compound, symmetry, case, theory, remark, result
regular Si atom (as a self-trapping site) near the interface of HfO2/SiO2 on Si(110), -, "0.9 Å into the amorphous SiO2 from interface 2, the first interface of SiO2 with HfO2, at a site bonded to 4 O", HISS, one site in one model; shallow levels aren't counted, stable charge state throughout the Si band gap 0.00 e
pre-reactive complex for the protonolysis reaction Nb(CH₃O)₅ + HCl → Nb(CH₃O)₄Cl + CH₃OH in the gas phase, -, S = 0, ωB97X-D3(BJ), -, r_Nb–O (bond cleaved in the reaction) 1.96 Å; bond order (Mayer) of the Nb–O bond broken on going from reactants to products 0.73; r_H–Cl (bond cleaved in the reaction) 1.32 Å; bond order (Mayer) of the H–Cl bond broken on going from reactants to products 0.89; Nb–Cl separation for the bond created by the reaction 4.06 Å; MBO of the Nb–Cl bond that forms in the reaction 0.05
amorphous ternary oxide containing indium and zinc in a mole ratio of 5 to 1, -, "O atom (of a hydroxyl; neighbours Zn at 2.09 Å (which has 4 O), In at 2.19 Å (5 O), In at 2.28 Å (5 O); H at 1.016 Å; 1.02 Å from the defect) at interstitial H (charge -1; as a hydroxyl; nearest metals Zn at 2.5 Å, In at 2.7 Å, In at 2.9 Å, In at 2.9 Å and In at 3.1 Å)", r2SCAN meta-GGA, "such values missed their lab check; a learned potential made the glass; it may ionize in a larger cell; metals trap two of the electrons, and in HSE06 such forms are almost never as stable as charge +1; includes a lasting rearrangement of the glass", ¹⁷O C_Q -4.10 MHz; asymmetry η_Q of the quadrupole coupling tensor 0.34
Si(110) surface with its remaining dangling bonds terminated by H, -, "reaction Si2H6(g) → Si2H5* + H* (dissociative adsorption) at two top atoms that face each other across a trough (bare Si and bare Si), 1.25 nm² surface cell", RPBE//r2SCAN+rVV10, r2SCAN+rVV10 missed its lab check on barriers; a barrierless path may exist, "ΔE‡ (from the adsorbed state) 0.28 eV; E_TS − E(separated reactants) 0.45 eV; E_a,rev 2.22 eV; energetic span of the reaction path (largest rise from any state to a later one) 0.45 eV"
rock salt GaN with Mg on 37.5% of the cation sites and W on 12.5% of the cation sites, -, "stress-free, one quasi-random Ga24Mg18W6N48 cell", DFT (PBEsol), not checked against measurements, a 4.303 Å
"monoclinic HfO₂(1̄11), initially bare, with O replaced by 2 F at 0.8 per nm²", -, "recoil ejection of HfF from the surface, whole HfF group kicked away from the surface along its normal, ligands shared with neighbours included, 6 Hf-O and 2 F-Hf surface bonds, Hf 1.59 Å below the topmost atom, 1.31 nm² slab cell at 0 K", r2SCAN+rVV10 on r2SCAN geometries, not checked against measurements, energy required to fully detach neutral HfF without re-optimisation of either fragment 20.51 eV
Mo(110)/double-layer graphene coincidence interface containing Ta, -, "substitution on the most compressed Mo site at one solute atom per 1.12 nm², 16:22 surface-cell supercell, twisted 6.2°, graphene strained by -0.1% and -2.6%", r2SCAN+rVV10, "not checked against measurements; an idealized interface, with no sites tried inside the graphene", "solute binding energy relative to a substitutional site in bulk Mo, negative if bound 0.03 eV"
Se vacancy filled by NH₃ in a freestanding 2H-WSe₂ monolayer, -, -, rev-vdW-DF2, the same atoms are lower as another defect; not checked against measurements, "formation energy when neutral (from N2 gas, H2 gas and solid Se) 1.71 eV"
the aqueous cleavage of the Si-C bond of Si(CH3)(OH)2-CH3 (a cluster model of a low-k organosilicate) by HF, -, "3 further explicit waters, etchant at 1 mol/L, dissociative path", r2SCAN-D4/SMD//B3LYP-D4, this method missed its lab check, "ΔG of the reactant complex vs. separated reactants (25 °C) 13.7 kJ/mol; Gibbs energy of the first transition state relative to the separated reactants (Si-C breaks and 3 H transfers, 25 °C) 145.9 kJ/mol; ΔG(intermediate) vs. separated reactants (bond broken, site left vacant, 25 °C) 103.6 kJ/mol; relative free energy of the product complex (PC) at 25 °C, with the sum of the isolated reactants set to zero -102.3 kJ/mol"
yttrium aluminum garnet (YAG), -, substitutional calcium on the yttrium site (Ca_Y), DD-RSH-CAM, a lower state may be missing; a charge may not be stable; the host's gap may be too wide; this method missed its lab check, trap level E_t − E_v (0/-1) 2.06 eV; trap depth E_c − E_t (0/-1) 6.02 eV
RuAl, Pm-3m, "randomly placed Nb atoms on Al sites, 11.8 per 100 lattice sites, or 24% of the Al sites", r2SCAN on PBEsol geometries, -, N(E_F) 0.51 states/(eV atom)
amorphous ternary oxide containing indium and gallium in a mole ratio of 1 to 1, -, "Ga atom (neighbours O at 1.84, 1.89, 1.92 and 2.01 Å; H at 1.71 Å; nearest metal Ga at 2.90 Å; 1.71 Å from the defect) at interstitial H (charge -1; as H on metal; nearest metals Ga at 1.7 Å, Ga at 2.0 Å, In at 3.1 Å, In at 3.1 Å and In at 3.3 Å)", r2SCAN meta-GGA, "such values missed their lab check; a learned potential made the glass; usually not the lowest form at this charge; the sign means little, as η is near 1", ⁷¹Ga quadrupolar coupling constant C_Q 9.4 MHz; asymmetry η_Q of the quadrupole coupling tensor 1